Computed values

We ran r2SCAN on wurtzite AlN co-doped with Mg (16.7% of cation sites) and Si (16.7% of cation sites) (fully relaxed, one Al32Mg8Si8N48 SQS, lowest unconstrained polarization switching pathway found for 48 f.u.) (remark: not checked against measurements) and found that its ferroelectric switching barrier is 79.9 meV per formula unit.
When polar orthorhombic ZrO2 with Ce substituting for 3.12% of the cations (zero stress, single Zr31CeO64 SQS cell, homogeneous polarization switching with polar and spacer layers interchanged) is calculated with r2SCAN (remark: not checked against measurements), the ferroelectric switching barrier is 35.9 meV per formula unit, the energy difference between the reversed and initial states at fixed dopant positions is 0.0 meV per formula unit and the half of the polarisation reversal 2P_s along the c-axis is 50.3 μC/cm2.
When Pca2₁ ZrO2 with 3.12% Ca on cation sites, compensated by vacancies on 1.56% of O sites ((001) film, +2% biaxial strain, Zr31CaO63 SQS cell, homogeneous polarization switching via Pbcm with O crossing the cation planes) is calculated with r2SCAN (remark: not checked against measurements), the ferroelectric switching barrier is 155.4 meV per formula unit, the energy difference between the reversed and initial states at fixed dopant positions is 0.0 meV per formula unit and the half of the polarisation reversal 2P_s along the c-axis is 70.5 μC/cm2.
We ran HSE06 on r2SCAN+rVV10 geometries on wurtzite Al0.67Sc0.33N co-doped with Zn (4.17% of cation sites) and Ti (4.17% of cation sites) (no applied stress, one quasirandom Al28Sc16Ti2Zn2N48 supercell, single-domain homogeneous reversal by way of the h-BN-type structure) (remark: not checked against measurements; probably an upper bound) and found that its ferroelectric switching barrier is 58.8 meV per formula unit.
We ran r2SCAN+rVV10 on polar orthorhombic ZrO2 with Ce substituting for 6.25% of the cations (biaxially strained (-3%) (111) film, single Zr30Ce2O64 SQS, coherent polarization reversal by exchange of the polar and nonpolar spacer layers) (remark: not checked against measurements; the path passes a structure below both polar states) and found that its ferroelectric switching barrier is 10.9 meV per formula unit.
When wurtzite AlN with In on 8.33% of the cation sites, with the dopants confined to every second basal plane (stress-free, Al44In4N48 cell, lowest unconstrained path found for polarization reversal in 48 formula units) is calculated with r2SCAN (remark: not checked against measurements), the ferroelectric switching barrier is 91.1 meV per formula unit.
When polar orthorhombic Hf0.5Zr0.5O2 with Ge substituting for 6.25% of the cations (biaxially strained (-2%) (111) film, single Hf15Zr15Ge2O64 SQS, coherent polarization reversal by exchange of the polar and nonpolar spacer layers) is calculated with LDA (remark: not checked against measurements), the ferroelectric switching barrier is 20.2 meV per formula unit, the energy difference between the reversed and initial states at fixed dopant positions is -0.3 meV per formula unit and the half of the polarisation reversal 2P_s along the c-axis is 52.8 μC/cm2.
When wurtzite GaN co-doped with Zn (8.33% of cation sites) and Si (8.33% of cation sites) (no applied stress, one quasirandom Ga40Zn4Si4N48 supercell, single-domain homogeneous reversal by way of the h-BN-type structure) is calculated with r2SCAN+rVV10 (remark: not checked against measurements), the ferroelectric switching barrier is 461.7 meV per formula unit, the energy difference between the reversed and initial states at fixed dopant positions is 0.7 meV per formula unit and the half of the polarisation reversal 2P_s along the c-axis is 135.7 μC/cm2.